Simulation summary

[MS2] beta-AlCo: electronic DOS in a window of about ±0.4 eV centered on the Fermi energy = 0.328 states/eV per atom
[PET-MAD-S 1.6 (machine-learned potential)] Ga₃Al₂P₃As₂ [Cm]: formation enthalpy = -0.56 eV atom⁻¹
[PBEsol] rock-salt LuS [Fm-3m], (110) surface, 5.6 Å film: work function = 3.17 eV
[WC] ordered Ta₀.₂₅Nb₀.₇₅ [Fm3̄m], (110)-oriented surface, 9.4 Å thin film: work function = 4.93 eV
[rigid-ion Morse (force field)] ordered Mg₀.₇₅Zn₀.₂₅O [P4/mmm], (110)-oriented surface, 6.4 Å thin film: specific surface energy = 1.08 J m-2
[PBE] θ-Al₂O₃ [C2/m], (110)-oriented surface, 5.7 Å thin film: ionization potential = 7.13 eV
[revPBE] TaWTe₄ [P6̄m2] (remark: doubtful: it includes the strain energy of another functional's geometry): formation enthalpy = -0.18 eV atom⁻¹
[PBE+D3(BJ)] Mo₂SSe₂Te [P3m1], vanadium incorporated on the Mo sublattice (next to 3 S and 3 Se), x_V = 25% (remark: doubtful: the moment doesn't fit the electron count, so bands are partly filled on this k-mesh): calculated HOMO-LUMO energy gap ΔEHL = 0.000 eV
[PBEsol] PtInGa [F4̄3m]: calculated Eg = 0.00 eV
[PBEsol] TaNbAsP [Imm2], (010) surface, 6.8 Å film: work function = 4.74 eV
[PBE+rVV10L] tetragonal MoGe₂, (001)-oriented surface, 16.4 Å thin film: work function = 4.42 eV
[PBE] PbS, atomically thin sheet: ionization potential = 4.21 eV